1. 4H-SiC in P63mc, O on C's site, 4H polytype, hexagonal (h) C site, charge +1, 1 unpaired electron, no free-carrier scattering, averaged over directions: HSE06 (partly with r2SCAN force constants) + T-matrix and Boltzmann transport (remark: the same calculation in r2SCAN missed its lab check on dopants that give free carriers; the defect's scattering is probably a little low; leaves out scattering by the defect's spin or reorientation; from a small supercell, whose images affect the defect strongly) lattice thermal conductivity (LTC) with 1 × 10^17 defects/cm^3 at room temperature 470 W m-1 K-1, lattice thermal conductivity (LTC) with 1 × 10^18 defects/cm^3 at room temperature 460 W m-1 K-1, κ_lat(300 K) at a defect concentration of 1×10¹⁹ cm⁻³ 388 W m-1 K-1, phonon thermal conductivity at room temperature and a defect density of 1 × 10²⁰ cm⁻³ 218 W m-1 K-1